Crystal  Case  Theory  Remark  Result
InGaZnO₄ in a low-density amorphous state at 4.75 g/cm³  Zn atom (bonded to 3 O at 1.86 to 1.87 Å), defect-free, quenched sample 1  LAK on r2SCAN geometries  such values missed their lab check; a learned potential made the glass  ⁶⁷Zn NQCC (C_Q) 58.2 MHz
amorphous indium zinc oxide with an atomic In:Zn ratio of 1:3  Zn atom (bonded to 4 O; 3.45 Å from the defect) at interstitial H (charge -1; as a hydroxyl; nearest metals Zn at 2.4 Å, Zn at 2.4 Å, In at 2.5 Å, In at 2.6 Å and Zn at 3.4 Å)  DFT-r2SCAN  such values missed their lab check; a learned potential made the glass; it may ionize in a larger cell; metals trap two of the electrons, and in HSE06 such forms are almost never as stable as charge +1  ⁶⁷Zn NQCC (C_Q) 17.6 MHz; quadrupolar asymmetry parameter ηQ 0.64
amorphous In-Ga-Zn oxide (In:Ga:Zn = 1:1:2)  Zn atom (bonded to 4 O; 3.94 Å from the defect) at interstitial H (charge +1; as a hydroxyl; nearest metals Zn at 2.3 Å, Zn at 2.5 Å, Ga at 2.5 Å, In at 2.9 Å and Ga at 3.0 Å)  LAK on r2SCAN geometries  such values missed their lab check; a learned potential made the glass  ⁶⁷Zn NQCC (C_Q) -8.2 MHz
amorphous multicomponent oxide with In, Ga and Zn cations in a mole ratio of 3:1:1  Zn atom (with a share of the trapped electrons; neighbours O at 1.89, 1.98 and 2.27 Å; nearest metal Ga at 2.33 Å; 1.76 Å from the defect) at an O vacancy holding one H (charge -1; as H on metal; the missing O was bonded to 2 In and 1 Zn; nearest metals Ga at 1.1 Å, Zn at 1.8 Å, Zn at 2.0 Å, In at 3.3 Å and Zn at 3.4 Å)  HSE06 on r2SCAN geometries  such values missed their lab check; a learned potential made the glass; it may ionize in a larger cell; metals trap two of the electrons, and in HSE06 such forms are almost never as stable as charge +1  ⁶⁷Zn NQCC (C_Q) 36.7 MHz; quadrupolar asymmetry parameter ηQ 0.81